Simulation summary

## Bi2 Cd5 (R3̄m)
r2SCAN+D4 results
max. eigenvalue of the ωp tensor: 7.58 eV
resistivity–MFP product: 11.9 10⁻¹⁶ Ω m²
product of bulk resistivity and mean free path along the most favourable axis: 9.5 10⁻¹⁶ Ω m²
worst-axis ρλ product: 23.0 10⁻¹⁶ Ω m²

## Au4 Ga2 Na1 (P2₁/c)
r2SCAN+rVV10 results
max. eigenvalue of the ωp tensor: 4.15 eV
range of the plasma energy ħω_p over all directions (highest minus lowest): 0.85 eV